Computed values

Fe₁₃Si₂ (P1̄), Si-site Sn, 1 in every 4 substituted | r2SCAN | N(E) within ~0.4 eV of EF: 0.563 states/eV per atom | spin polarisation near the Fermi level: -34.67 % | cell spin magnetic moment: 65.83 μB | maximum spin magnetic moment on a single atom: 2.774 μB
Ca₃Ag₂Zn₇ (R3̄m) | r2SCAN | N(E) within ~0.4 eV of EF: 0.441 states/eV per atom
AlSnS2 (R-3m), neutral S vacancy, 28-atom cell | LDA | N(E) within ~0.4 eV of EF: 0.132 states/eV per atom
Ti₆PdAu (Pm3̄), Pd-site In, 1 in every 4 substituted | r2SCAN | N(E) within ~0.4 eV of EF: 1.064 states/eV per atom
La₇Ir₃ (P6₃mc), neutral H interstitial, simulation box of 40 atoms | r2SCAN+SOC | N(E) within ~0.4 eV of EF: 0.954 states/eV per atom
Y8C3NS4 (R-3m), neutral S vacancy (site 1 of 2), 32-atom cell | HSE06 | N(E) within ~0.4 eV of EF: 0.161 states/eV per atom
1T-silicon ditelluride (P3̄m1), Te-site Sb, 1 in every 36 substituted | HSE06+D3(BJ) (remark: doubtful) | N(E) within ~0.4 eV of EF: 0.299 states/eV per atom
Sc₄AgAl₃ (Pmmm), neutral Al-on-Sc antisite (next to 8 Al), simulation box of 32 atoms | r2SCAN | N(E) within ~0.4 eV of EF: 0.613 states/eV per atom